At the r2SCAN+rVV10 level, the (10-11) surface of InSnTe2 (space group R-3m) shows a surface energy of 0.39 J/m2.
According to HSEsol, Ca8Y7Bi8TiSe32 (space group C2/m) has a formation energy of -1.49 eV/atom.
At the r²SCAN level, the (131) KCaI3 surface (space group Cmcm) shows a surface energy of 0.20 J/m2.
At the r²SCAN level, Ta2NbOs (space group Fm-3m) shows a formation energy of -0.36 eV/atom.
According to r2SCAN+DMFT at 600 K with a fixed double counting, paramagnetic, CoNiSi (space group Pnma) (double counting: fixed, kelvin: 600) has a paramagnet's gap by DMFT of 0.0 eV.
At the r²SCAN level, a neutral V_Co center in CrCoPt2 (space group P4/mmm) shows a change of the net moment by a vacancy of 1.64 μB.
At the PBEsol level, LaMgNi2 (space group Pmma) shows a net magnetic moment of 0.00 μB/atom.
At the r²SCAN level, Sc2Mg3Hg3 (space group P63/mcm) shows a bulk modulus of 57 GPa.
According to the study of doping limits (r2SCAN+rVV10, against HSE06's band edges), Ba2La2Se5 (space group Cmcm) has a p-type doping limit above the valence-band top of 1.12 eV and a n-type doping limit below the conduction-band bottom of -0.649 eV.
At the the study of adsorption in HSE06 (starting from r2SCAN's structures) level, the (213) AgReO4 scheelite surface shows an adsorption energy of CO by HSE06 of -0.45 eV.
At the r²SCAN level, the (411) Nb4WSi3 surface (space group I4/mcm) shows a surface energy of 2.51 J/m2.
At the r²SCAN level, TiFeAl (space group Amm2) shows a density of 5.05 g/cm³, an energy above competing phases of 25 meV/atom, a cohesive energy of 4.65 eV/atom and a states at Fermi level of 0.62 per eV per atom.
According to r²SCAN, FeCo2Sn3 (space group Pmma) has a largest atomic moment of 2.66 μB, a magnetisation of 0.00 T and a size of the spin polarisation at Fermi level of 0.00 %.
According to HSEsol, MnZr3(P2O7)4 (space group P1) (remark: the magnetic order is undecided) has a net magnetic moment of 0.07 μB/atom.
According to r²SCAN, BaPd3Ag2 (space group P6/mmm) has a density of 9.10 g/cm³, an energy above competing phases of 4 meV/atom, a cohesive energy of 3.72 eV/atom and a states at Fermi level of 0.33 per eV per atom.
At the the study of a defect in HSE06 (with r2SCAN+rVV10's lattice and size correction) level, a Ga_Mg center in Mg3TeSe2 (space group Cc) shows a defect's donor level by HSE06, below the conduction-band bottom of 0.65 eV, a defect's acceptor level by HSE06, above the valence-band top of 2.62 eV and a defect's deepest level by HSE06, from the nearer band edge of 0.65 eV.